Simulation summary

TlGaSSe [P63mc], +3.6% biaxial strain in the (0001) plane
functional: rVV10
strain normal to the (0001) plane: -2.695 %

Pd3Si2 [R-3m], -1.2% biaxial strain in the (0001) plane
functional: DFT (r2SCAN)
strain normal to the (0001) plane: 0.859 %

LaNi3Cu2 [P6/mmm], +2.4% biaxial strain in the (0001) plane
functional: DFT (r2SCAN)
strain normal to the (0001) plane: -1.617 %

3R-WS2 [R3m], +3% biaxial strain in the (0001) plane
functional: r2SCAN+D3(BJ)
strain normal to the (0001) plane: -1.495 %

alpha-NaFeO2-type SrHfN2, +2% biaxial strain in the (0001) plane
functional: DFT (r2SCAN)
strain normal to the (0001) plane: -0.808 %

Ni3InSn2 [P6/mmm], -3% biaxial strain in the (0001) plane
functional: DFT (r2SCAN)
strain normal to the (0001) plane: 1.726 %

Bi4Sb2S3 [P-3m1], +0.75% biaxial strain in the (0001) plane
functional: HSE06+D3
strain normal to the (0001) plane: -0.772 %

In6NP4As [R3], +1% biaxial strain in the (0001) plane
functional: DFT (r2SCAN)
strain normal to the (0001) plane: -0.559 %

SnBi2Se2Te2 [R3m], -1.6% biaxial strain in the (0001) plane
functional: rVV10
strain normal to the (0001) plane: 1.906 %

CaMgTe2 [R-3m], -2.4% biaxial strain in the (0001) plane
functional: DFT (r2SCAN)
strain normal to the (0001) plane: 1.637 %

Mn [R-3m], -2% biaxial strain in the (0001) plane
functional: DFT (r2SCAN)
strain normal to the (0001) plane: 1.248 %

Sn3Si4C3 [R3m], +1% biaxial strain in the (0001) plane
functional: DFT (r2SCAN)
strain normal to the (0001) plane: -0.447 %

1T-HfS2 [P-3m1], -0.75% biaxial strain in the (0001) plane
functional: r2SCAN+D3(BJ)
strain normal to the (0001) plane: 0.320 %

Ga4C3 [R-3m], +1.6% biaxial strain in the (0001) plane
functional: hybrid DFT (HSE06)
strain normal to the (0001) plane: -0.704 %

TiSTe [P-3m1], -3% biaxial strain in the (0001) plane
functional: r2SCAN+rVV10
strain normal to the (0001) plane: 1.716 %

InGa3P2Sb2 [P3m1], +1.5% biaxial strain in the (0001) plane
functional: DFT (r2SCAN)
strain normal to the (0001) plane: -0.567 %